ordered Mg0.25Cd0.5Zn0.25Se in R3m by r²SCAN+D3(BJ) => theoretical band gap 1.42 eV
CdRbSbBr5Cl in P1 by DFT-HSE06 (remark: doubtful: it includes the strain energy of another functional's geometry) => energy of mixing from RbCdSbCl6 and RbCdSbBr6 in the P312 structure 0.160 meV/atom
ordered Cd0.75Hg0.25TlCl in I-42m, +1.2% biaxial strain in the (001) plane by PET-OMat-S (machine-learned potential) (remark: without LO-TO splitting) => top optical phonon 102 cm-1
Ga4C3 in R-3m, +1.6% biaxial strain in the (0001) plane by DFT-PBEsol (remark: without LO-TO splitting) => top optical phonon 677 cm-1
HfNb2TaN4 in Pmm2 by TM => density of states within about 0.2 eV of the Fermi level 0.397 states/eV per atom
WNbAl10 in P312 by DFT-PBEsol => elastic constant C33 262.6 GPa, elastic constant C44 97.85 GPa, Poisson's ratio (Hill average) 0.204, longitudinal speed of sound in a polycrystal 7.075 km/s, transverse speed of sound in a polycrystal 4.316 km/s, elastic Debye temperature 568.4 K
In4Ag2Zr in P4/mmm by DFT-r2SCAN => density 8.257 g/cm³, mean distance to the nearest neighbour 2.889 Å, lattice constant a 4.672 Å, lattice constant c 7.059 Å, mean distance from the Zr site to its 14 nearest neighbours 3.179 Å
SrCO3 in R3m, -1.5% biaxial strain in the (11-20) plane by DFT-HSE06 => lattice constant c 8.489 Å, density 3.815 g/cm³, mean distance to the nearest neighbour 1.531 Å, shortest distance from Sr to its first shell of neighbours 2.525 Å, longest distance from Sr to its first shell of neighbours 2.751 Å, strain normal to the (11-20) plane 0.834 %; vs observed: unstrained SrCO3 (Pnma): density 3.7 g/cm³ (288 to 298 K)
CaAuH3 in R3m by DFT-HSE06 => volume 12.9 Å³/atom
InGaAsSb in P-4m2 by LAK => theoretical smallest direct gap 0.237 eV
BaSiP2O8 in C2/m, -1% uniaxial strain along [010] by DFT-r2SCAN => lattice constant a 7.947 Å, lattice constant b 4.924 Å, lattice constant c 7.677 Å, density 3.942 g/cm³, mean distance to the nearest neighbour 1.649 Å, shortest distance from Ba to its first shell of neighbours 2.773 Å
Pd2Cu2Zn in I4/mmm, on the lattice of Pd2Au2Zn by r²SCAN-L => theoretical band gap 0.00 eV